DFT results

We ran DFT (PBEsol) on Rb2TeO2F4 [I4/m] (-1.5% uniaxial strain along [100]) and found that its calculated E<sub>gap</sub> is 3.20 eV.